Computed values

Task: estimate the r²SCAN result for Ge substituting for In in a sheet of InS (1 in 18).
Answer: substitution energy E_sub 1.93 eV